First-principles data

When defect chalcopyrite mercury thiogallate is calculated with HSE06, the computed minimum direct energy gap is 2.65 eV, the mass density is 4.81 g/cc and the formation energy ΔEcp relative to the most competing phases is -36 meV/atom. Measurements on it find a smallest direct gap of 2.84 eV and a density of 5 g/cm³ (defect chalcopyrite). When AgAl2SbTe2 (I-4m2, No. 119) is calculated with HSE06, the computed Eg is 1.39 eV. We ran PBEsol on NaPdH (P-6m2) and found that its intrinsic resistivity at 300 K is 8.9 μΩ·cm. We ran r2SCAN+rVV10 on CuGa2Se3I (Cm, No. 8) and found that its E_form is -0.57 eV atom⁻¹. When KZnVO4 (I-4, No. 82) is calculated with r2SCAN, the E_form is -2.27 eV atom⁻¹. When Ba2ZrN2Cl2 (I4/mmm, No. 139) is calculated with r2SCAN+rVV10 (remark: without LO-TO splitting), the highest-frequency Γ mode without LO–TO splitting is 426 cm-1. When silver hexacyanoiridate (P-31m, No. 162) is calculated with r2SCAN, the static relative permittivity is 4.1. When Y2MgSi2 (P4/mbm, No. 127) is calculated with r2SCAN, from the Fermi surface, the ⟨ωp⟩ is 2.70 eV. We ran r2SCAN on NaAlVO4F (C2/c, No. 15) and found that its V/N is 11.5 Å3/atom. When PbZrCl2 (P-6m2, No. 187) is calculated with optB86b-vdW, the E_form is -1.29 eV atom⁻¹. We ran r2SCAN+rVV10 on BAsH4 (Amm2, No. 38) and found that its E_form is -0.03 eV atom⁻¹. We ran r2SCAN on NaLi2BN2 (I4mm, No. 107) and found that its mass density is 1.98 g/cc and its formation energy ΔEcp relative to the most competing phases is 9 meV/atom.